Simulation summary

clean monoclinic HfO2(001) slab, surface Hf atom (bonded to 5 O, and to N of the adsorbate; 0.8 Å below the adsorbate-free surface's top heavy atom) beside intact adsorbed NH3, adsorption density 0.95 nm⁻² by HSE06 ΔSCF on r2SCAN+rVV10 geometries (remark: its lab check passed, but had no case like this; the surface is metastable, as it has a lower form; its calibration, in a metal, may not carry over; less sure for a transition metal in a compound) → BE(Hf 4f7/2) relative to E_vac of the surface prior to adsorption (single-line experimental calibration) 22.12 eV